DFT results

We ran rev-vdW-DF2 on BaRh2O6 (space group P-31m) and found that its calculated band gap is 0.00 eV.
When orthorhombic PdVGeSi (space group #31) is calculated with r2SCAN+D3(BJ)-ATM, the calculated band gap is 0.00 eV.
We ran HSE06 hybrid DFT on TiCu5 (space group F-43m) and found that its calculated band gap is 0.00 eV.
We ran HSE06 hybrid DFT on rhombohedral Pb3ZnTe4 (space group #160) and found that its calculated band gap is 1.07 eV.
When orthorhombic MoV2Si (space group #40) is calculated with SG4, the calculated band gap is 0.00 eV.
We ran HSE06 hybrid DFT on tetragonal Ni3CoZr8 (space group #89) and found that its calculated band gap is 0.00 eV.
When trigonal Pb9Sn2Si (space group #156) is calculated with HISS, the calculated band gap is 0.00 eV.
We ran DSH on cubic NbGaBa2O6 (space group #225) and found that its calculated band gap is 5.76 eV.
When monoclinic AlBN2 (space group #6) (-1% uniaxial strain along [100]) is calculated with rMGGAC, the calculated band gap is 2.12 eV.
When Zn3CoN (space group P4/mmm) (+2% uniaxial strain along [001], other dimensions held) is calculated with LAK, the calculated band gap is 0.00 eV.
When MgCd2S3 (space group I-4m2) (+1% uniaxial strain along [001]) is calculated with HSE06 hybrid DFT, the calculated band gap is 2.75 eV.
We ran DFT (PBEsol) on rhombohedral BiInK2I6 (space group #148) and found that its calculated band gap is 0.86 eV.
When monoclinic BaAs (space group #12) is calculated with HSE06 hybrid DFT (remark: doubtful), the calculated band gap is 0.49 eV.
We ran HSE06 hybrid DFT on hexagonal AlW4MgC2 (space group #187) and found that its calculated band gap is 0.00 eV.
When rhombohedral InAu2Sr (space group #166) is calculated with r2SCAN meta-GGA, the calculated band gap is 0.00 eV.
We ran r2SCAN+rVV10 on tetragonal Li2RuSc3 (space group #123) and found that its calculated band gap is 0.00 eV.